Relaxed structures from a DFT study of the reaction Ni(CH2CHCH2)(Cp)* → Ni(cyclo[CCHCHCHCH])(CH2CHCH2)* + H* on Al/Ni-terminated NiAl(110) precovered with 4.3 C2H5 per nm²

They can include metastable forms and reference structures, such as a clean host or a free molecule. Learned potentials proposed many of the starting structures, and made any amorphous part.

A slab (Al32C8H20Ni32), relaxed in rev-vdW-DF2 with the first 32 atoms held:
92
Lattice="9.9787 0 0 -3.3262 9.408 0 0 0 27.5" pbc="T T F"
Ni 0 0 6
Al 2.495 0 6
Ni 4.989 0 6
Al 7.484 0 6
Al -0.832 2.352 6
Ni 1.663 2.352 6
Al 4.158 2.352 6
Ni 6.652 2.352 6
Ni -1.663 4.704 6
Al 0.832 4.704 6
Ni 3.326 4.704 6
Al 5.821 4.704 6
Al -2.495 7.056 6
Ni 0 7.056 6
Al 2.495 7.056 6
Ni 4.989 7.056 6
Al 0.832 1.176 8.037
Ni 3.326 1.176 8.037
Al 5.821 1.176 8.037
Ni 8.316 1.176 8.037
Ni 0 3.528 8.037
Al 2.495 3.528 8.037
Ni 4.989 3.528 8.037
Al 7.484 3.528 8.037
Al -0.832 5.88 8.037
Ni 1.663 5.88 8.037
Al 4.158 5.88 8.037
Ni 6.653 5.88 8.037
Ni -1.663 8.232 8.037
Al 0.832 8.232 8.037
Ni 3.326 8.232 8.037
Al 5.821 8.232 8.037
Al -0.802 2.304 10.042
Ni 1.714 2.343 10.006
Al 4.204 2.336 10.017
Al 0.85 4.683 10.009
Ni 3.384 4.668 10.02
Ni 8.318 4.672 10.009
Al 2.527 7.023 10.007
Ni 6.674 2.308 10.065
Al 5.858 4.696 10.091
Al -2.464 7.025 10.121
Ni 5.057 7.049 10.131
Ni 0.048 7.066 10.069
Ni -3.293 9.345 10.128
Al -0.794 9.389 10.075
Ni 1.683 9.385 10.084
Al 4.21 9.384 10.075
Ni 0.028 3.505 11.942
Ni 1.7 5.847 11.916
Ni 3.292 8.135 11.917
Ni 8.374 1.185 12.046
Ni 3.365 1.263 11.963
Ni 4.999 3.494 11.995
Al -0.786 5.799 12.029
Ni -1.57 8.214 12.04
Al 5.873 1.12 12.123
Al 0.908 1.209 12.061
Al 7.55 3.497 12.088
Al 2.456 3.568 12.075
Al 4.163 5.838 12.12
Ni 6.688 5.798 12.208
Al 0.89 8.162 12.279
Al 5.892 8.197 12.298
C 4.786 1.955 13.76
H 8.241 0.804 13.895
H 3.717 1.66 13.917
H 4.738 3.073 13.877
H -1.337 8.219 13.983
C 5.358 9.179 14.047
C -0.212 8.214 14.054
C 6.912 5.566 14.238
H 4.485 8.618 14.426
H 7.46 4.638 14.491
H 7.587 6.381 14.539
H -0.006 9.195 14.505
H 0.008 6.088 14.628
H 0.611 0.554 14.804
H 4.959 4.791 14.891
H 5.075 6.555 14.935
H 5.688 0.335 14.967
C 5.589 1.432 14.975
H 6.606 1.853 14.988
C 0.207 7.098 15.025
C 5.646 5.627 15.094
C 6.423 9.33 15.139
H 1.291 7.135 15.22
H 6.846 8.358 15.436
H 5.094 1.721 15.918
H 9.331 0.395 16.044
H -0.319 7.185 15.991
H 5.902 5.582 16.17
